| formula | case | functional | remark | transition-state energy relative to the separated reactants [eV] | energy barrier with respect to the adsorbed state [eV] |
|---|---|---|---|---|---|
| amorphous SiO2 with 4.1 OH per nm² | reaction [CH3O3S]* + MoCl5 → Cl* + [CH3O3S]MoCl4 at a full inhibitor layer of methanesulfonic acid (bound by MeSO3H + OH* → CH3SO3* + H2O; 3.4 per nm²), less one molecule per cell,, 1.45 nm² cell | rev-vdW-DF2//r2SCAN+rVV10 | not checked against measurements; a higher saddle may lie on the way; from a constrained structure, not a true saddle; one patch of a glass that a learned potential made; the slab has a lower form | 0.46 | 1.25 |